Compound & Space group & System & Theory & Remark & Result \\
\hline
the reaction MoCl5* + H* → MoCl4* + HCl* on Mo/N-terminated β-Mo2N(001) & - & - & RPBE//rev-vdW-DF2 & only an estimate, as no saddle converged; further bonds break past the saddle & barrier height from the separately adsorbed reactants 1.91 eV \\
Co1 Si1 & P213, No. 198 & freestanding 2.41 nm (100) film, 44 atomic layers, both faces Co/Si-terminated and cut 0.87 Å above the next Co/Si layer & DFT (r2SCAN) & magnetic here, unlike the bulk, perhaps spuriously & relaxed interlayer distance between layers 1 and 2 from the top (negative because their order is reversed) -0.024 Å; optimized spacing between layers 2 and 3, counted from the top surface 0.607 Å; optimized spacing between layers 3 and 4, counted from the top surface 0.271 Å \\
a-In–Ga–Zn–O with cation ratio In:Ga:Zn = 4:1:1 & - & O atom (bonded to 3 In and 1 Ga; 2.57 Å from the defect) at interstitial H (charge +1; as a hydroxyl; nearest metals Zn at 2.3 Å, In at 2.6 Å, Ga at 2.7 Å, In at 2.7 Å and In at 2.9 Å) & DFT (r2SCAN) & such values missed their lab check; a learned potential made the glass; includes a lasting rearrangement of the glass & C_Q (e²qQ/h) of ¹⁷O -2.17 MHz; ηQ 0.22 \\
a free-standing (110) film of 3 cation layers cut from rock salt (Fm-3m) GaN & - & bare & PBEsol on r2SCAN+rVV10 geometries & not checked against measurements & energy of the crystal that it was cut from relative to the bulk wurtzite (P63mc) phase 873.2 meV per cation \\
TaCl5 on a distorted clean cubic TaN(100) surface & - & coverage 0.65 per nm², intact & rev-vdW-DF2 & the thin slab distorts; the surface is metastable, as it has a lower form & shortest adsorbate Ta–surface Ta bond length 2.89 Å \\
amorphous InGaZnO4 (cooled at 3 K/ps) & - & O atom (bonded to 4 In; 3.84 Å from the defect) at interstitial H (charge +1; as a hydroxyl; nearest metals In at 2.6 Å, Zn at 2.6 Å, In at 2.6 Å, Ga at 2.7 Å and Zn at 2.9 Å) & LAK on r2SCAN geometries & such values missed their lab check; a learned potential made the glass; includes a lasting rearrangement of the glass & C_Q (e²qQ/h) of ¹⁷O 1.31 MHz \\
beta-Si3N4 & - & P substitutional on Si, net spin 0 μB at charge +1 and 1 μB at charge 0 & DFT (r2SCAN) & one charge is never the lowest (negative U); this method missed its lab check & ε(+/0) − Ev 4.01 eV; Ec − ε(+/0) 0.98 eV \\
Mo(CH3C(O)CC(CH3)O)(acac) adsorbed on Mo(110) & - & acac: acetylacetonate & RPBE//rev-vdW-DF2 & the same calculation in rev-vdW-DF2 missed its lab check & ΔEf [Mo(s), CH4(g), H2O(g), H2(g) reference] 10.82 eV \\
a free-standing (001) film of 6 cation layers cut from polar orthorhombic (Pca21) Hf0.5Zr0.5O2 & - & polar axis c, Hf and Zr in alternate planes, 1×2 cell, with 2 × (OH⁻ added on the positive face and H⁺ added on the negative face), doped with 1 La for Hf and 1 interstitial H per 53 Å² cell, dopants in the outermost cation layer at the polarization's positive face & r2SCAN+rVV10 & this method missed its lab check; includes a lasting rearrangement of the host with the dopants in the middle & E_seg(La) relative to mid-slab sites (negative if the segregated site is preferred) -1.992 eV per La \\
intermediate in the gas-phase ligand-exchange reaction RuCl2(CO)3 + BH3 → RuHCl(CO)3 + BH2Cl & - & singlet, with both the old and the new bonds & r2SCAN-D4//ωB97X-D3(BJ) & not checked against measurements & enthalpy change from the free reactants at 298 K -168.2 kJ mol⁻¹ \\
Ta & Im-3m, No. 229 & unsupported nanowire of diameter 1.06 nm with its axis along [100], made, 16 atoms per repeat & DFT (r2SCAN) & magnetic here, unlike the bulk, perhaps spuriously; another spin state competes & density of states at the Fermi level 0.858 states/(eV atom) \\
Co(CO)2* → Co(CO)* + CO* on Co(0001) & - & - & harmonic transition-state theory on rev-vdW-DF2 & this method missed its lab check on barriers & log10 k_fwd (s⁻¹) at 200 °C 10.3; log10 k_fwd (s⁻¹) at 300 °C 10.8; log10 k_fwd (s⁻¹) at 400 °C 11.2; log10 kb (s⁻¹ per site, unit coverages) at 300 °C 11.6 \\
AlMe2Cl adsorbed on bare rutile SnO2(110) & - & coverage 0.78 per nm², intact & ωB97M-V//r2SCAN+rVV10 & not checked against measurements; depends on the slab's thickness; counts from the monomer, though the vapour can be largely dimers; at best metastable, as a reacted form is lower in r2SCAN+rVV10 & adsorption energy (negative if bound) -3.05 eV \\
Ti–Cu pair (neutral atoms, isolated) & - & lowest electronic state found, head-on collision, by centre-of-mass energy & scalar-relativistic MP2 & not checked against measurements; less sure, as one determinant describes the pair poorly & distance of closest approach at 1 eV 1.810 Å; distance of closest approach at 3 eV 1.657 Å; distance of closest approach at 10 eV 1.404 Å; distance of closest approach at 30 eV 1.179 Å \\
zinc blende SiGe & - & Mn substitutional on Si, an ordered alloy, net spin 2 μB at charge +1 and 3 μB at charge 0 & hybrid DFT (HSE06) & may be a broken-symmetry spin state & configuration coordinate displacement ΔQ for the +1/0 transition 1.66 amu^½ Å; largest single-atom relaxation between charge states +1 and 0 0.06 Å \\
[NbO(C5H7O2)(OH)2(H2O)] in water & - & distorted octahedral, singlet, ligand bound by 2 carbonyl O; ligand, in any protonation state: acetylacetonate & B3LYP-D4/C-PCM with no outer waters & - & shortest bond length from Nb to the ligand's carbonyl O 2.109 Å; longest bond length from Nb to the ligand's carbonyl O 2.114 Å; Nb–oxo bond length 1.735 Å; Nb–O(hydroxide) bond distance 1.953 Å; Nb–Ow bond distance 2.462 Å \\
the transition state of the gas-phase silylation PtCl2(CO)2 + SiH2Cl2 → Pt(SiHCl2)Cl(CO)2 + HCl & - & singlet path, step 2 of 2 & ωB97X-D3(BJ) & - & modulus of the imaginary frequency ω‡ 821 1/cm; length of the additional Pt-H bond between the two reactants 1.62 Å; Mayer bond order (MBO) of the additional Pt–H bond linking the reactants 0.55; Hirshfeld charge of the first reactant fragment 0.01 e \\
aqueous cleavage of the Hf-O bond of Hf(OH)3-OZr(OH)3 (a cluster model of doped or mixed HfO2) by H3PO4 & - & 3 further explicit waters, etchant at 1 mol/L, a path on which the metal first binds the new group & ωB97M-V/C-PCM//B3LYP-D4 & this method missed its lab check; the change with temperature is unreliable; rough, as its top isn't a saddle; B3LYP-D4 and ωB97M-V disagree, so the saddle may be misplaced; the metal has fewer neighbors than in many solids, so may react far more easily than its film; the metal may hold too few waters; ωB97M-V's barriers on metals are below measured ones; forms with a further bridge, which can be much lower, were left out & log10 of the per-bond transition state theory rate in s⁻¹ at 80 °C in 1 M etchant -7.1; log10 of the per-bond transition state theory rate in s⁻¹ at 160 °C in 1 M etchant -3.8 \\
gas-phase dissociative ionization e⁻ + Al(iBu)Cl2 → AlCl2⁺ + iBu + 2 e⁻ & - & - & B2GP-PLYP-D3(BJ)//ωB97X-D3(BJ) & not checked against measurements & thermochemical onset at 0 K 11.18 eV \\
H-terminated Ge(100)-(2×1) with one H per dimer atom & - & reaction Ge-H* + AlMe3 → Ge-AlMe2* + CH4 (ligand exchange on a hydrogen-ended surface), 1.28 nm² cell & transition-state theory on ωB97M-V//r2SCAN+rVV10 with a CCSD(T) cluster correction & not checked against measurements & lg(r/s⁻¹) per free surface site, gas → TS, 1 Torr, 100 °C -6.6; lg(r/s⁻¹) per free surface site, gas → TS, 1 Torr, 200 °C -5.1; lg(r/s⁻¹) per free surface site, gas → TS, 1 Torr, 300 °C -4.1; lg(r/s⁻¹) per free surface site, gas → TS, 1 Torr, 400 °C -3.4; log10 of the rate constant in s⁻¹ from the adsorbed state at 100 °C -1.6; log10 of the rate constant in s⁻¹ from the adsorbed state at 200 °C 1.5 \\
hydroxylated α-Al2O3(0001) with a bridging OH density of 15.3 nm⁻² & - & band of the bend of OH bonded to two Al and Hf (the 3rd highest in wavenumber of 3 such; one mode per cell) at the reacting site after the step O-H* + O-HfCl3* → (O)2HfCl2* + HCl (earlier: HfCl4 binds at O-H and loses Cl as HCl), 1.4 nm² cell & r2SCAN+rVV10 & the product may have lower forms & weight of the assigned motion in the band 74 % \\
3C-SiC (F-43m) with Ge on 3.7% of the C sites (1.8×10²¹ cm⁻³) & - & periodic array of neutral dopants, at the undoped r2SCAN lattice, no spin-orbit coupling & HSE06 on r2SCAN geometries & not checked against measurements & ΔEC on doping (host-core aligned) -0.032 eV; Bloch character retained by the conduction band edge 97 %; Ge character of the CBM 3.4 % \\
V_O near the m-HfO2(001)/a-SiO2 interface & - & 0.2 Å into the monoclinic HfO2 from interface 1, total charge +2, reaction: H in the O vacancy + H on a nearby anion → the vacancy + H2 & DFT (r2SCAN) & one path at one site in one model; the bonds that change differ from those named; may include a change elsewhere in the stack; not checked against measurements & reaction energy ΔEr (EFS − EIS) -1.72 eV \\
a-In–Ga–Zn–O with cation ratio In:Ga:Zn = 1:1:4 & - & O atom (bonded to 2 In and 2 Zn; to 1 In and 3 Zn without the defect; 2.70 Å from the defect) at an O vacancy (charge +2; the missing O was bonded to 2 In, 1 Ga and 1 Zn; nearest metals In at 1.9 Å, Zn at 2.0 Å, Ga at 2.4 Å, In at 2.6 Å and Zn at 3.2 Å) & HSE06 on r2SCAN geometries & such values missed their lab check; a learned potential made the glass; the sign means little, as η is near 1 & C_Q (e²qQ/h) of ¹⁷O -2.69 MHz \\
the reaction SiHN(CH3)2* → N(CH3)2* + SiH* on Si-terminated tetragonal WSi2(112) & - & - & harmonic transition-state theory on RPBE//rev-vdW-DF2 & - & log10 kb (s⁻¹ per site, unit coverages) at 300 °C 9.7 \\
Al1 Cu1 & C2/m, No. 12 & Co substitutional on Cu, the 2a Cu site, cell with β = 125° & RPBE & not checked against measurements & formation energy relative to the most stable Co site in the extreme Cu-rich limit, where a native defect has zero formation energy 0.24 eV; formation energy relative to the most stable Co site in the extreme Al-rich limit, where a native defect has zero formation energy 0.24 eV; formation energy relative to the most stable Co site, at the midpoint of the chemical potential range 0.24 eV \\
gas-phase dissociation Mo(vinyl)F5 → Mo(vinyl)F4 + F & - & - & ωB97M-V//ωB97X-D3(BJ) & not checked against measurements & ΔE_diss(0 K) 2.99 eV \\
the gas-phase protolysis NiCp2 + HI → NiCpI + CpH & - & - & ωB97M-V//ωB97X-D3(BJ) & - & κ_Eckart (highest TS, 100 °C) 1; κ_Eckart (highest TS, 200 °C) 1; κ_Eckart (highest TS, 300 °C) 1; κ_Eckart (highest TS, 400 °C) 1 \\
amorphous indium gallium oxide with an atomic In:Ga ratio of 3:1 & - & O atom (bonded to 3 In and 1 Ga at 1.86 to 2.30 Å), defect-free, quenched sample 2 & HSE06 on r2SCAN geometries & such values missed their lab check; a learned potential made the glass & C_Q (e²qQ/h) of ¹⁷O -2.02 MHz \\
loss of one H atom from adsorbed CH3CH(CH3)NC(CH3)NC(CH2)CH2 to the Cu(111) surface, leaving CH3C(CH3)NC(CH3)NC(CH2)CH2* and H* & - & - & harmonic transition-state theory on rev-vdW-DF2 & this method missed its lab check on barriers & log10 k_fwd (s⁻¹) at 200 °C 1.7; log10 k_fwd (s⁻¹) at 300 °C 3.7; log10 k_fwd (s⁻¹) at 400 °C 5.1; log10 kb (s⁻¹ per site, unit coverages) at 300 °C 7.2 \\
the gas-phase ion-pair formation e⁻ + InBrI → InBr⁺ + I⁻ + e⁻ & - & - & ωB97M-V//ωB97X-D3(BJ) & not checked against measurements & thermochemical onset at 0 K 7.12 eV \\
gaseous GeS2 & - & name: germanium disulfide & ωB97M-V//ωB97X-D3(BJ) & - & E(cation, optimized) − E(cation, neutral geometry) -0.02 eV; anion energy change on optimisation from the neutral molecule's geometry -1.39 eV \\